K3HCl2 (space group P-3m1); r2SCAN+rVV10; hole mass (harmonic mean over directions): 5.439 m_e
KRbPdH2 (space group Cmcm); LDA; hole mass (harmonic mean over directions): 1.501 m_e
orthorhombic KRbNa2Cd2Te4 (space group #21); TASK; hole mass (harmonic mean over directions): 0.636 m_e
monoclinic BiSbSSe2 (space group #8); GAM; hole mass (harmonic mean over directions): 0.508 m_e
cubic MgSiF6 (space group #225); r2SCAN (remark: doubtful); hole mass (harmonic mean over directions): 2.786 m_e
B4NP2As (space group R3m); r2SCAN (remark: doubtful: the gap is so narrow that the bands may be inverted); hole mass (harmonic mean over directions): 0.284 m_e
tetragonal B5N2P2As (space group #119); TPSS (remark: doubtful: the gap is so narrow that the bands may be inverted); hole mass (harmonic mean over directions): 0.262 m_e
orthorhombic Mg5HgO6 (space group #38); r2SCAN; hole mass (harmonic mean over directions): 1.728 m_e
SrNiSeO6 (space group P312); HISS+SOC (remark: doubtful); hole mass (harmonic mean over directions): 3.701 m_e
Al7P4Sb2As (space group P1); PBEsol; hole mass (harmonic mean over directions): 0.361 m_e; shear modulus (Hill average): 39.02 GPa; Young's modulus (Hill average): 99.42 GPa; highest zone-centre vibration of the computed cell: 421.3 cm⁻¹; energy of mixing from Al7P4Sb3 and Al7P4As3 in the R3 structure: 4.432 meV/atom; Poisson's ratio (Hill average): 0.274
monoclinic InGaAlAs3 (space group #8); vdW-DF-cx; hole mass (harmonic mean over directions): 0.105 m_e
tetragonal Na2CuAsS4 (space group #121); HISS (remark: doubtful); hole mass (harmonic mean over directions): 1.681 m_e
cubic NaSrAs (space group #216); r2SCAN (remark: doubtful); hole mass (harmonic mean over directions): 1.281 m_e
orthorhombic LiLu2O3H (space group #71); WC; hole mass (harmonic mean over directions): 0.751 m_e
tetragonal Ba2SbH (space group #129); TASK; hole mass (harmonic mean over directions): 0.435 m_e
monoclinic Sn3S4Se2 (space group #12); mBEEF (remark: doubtful); hole mass (harmonic mean over directions): 0.532 m_e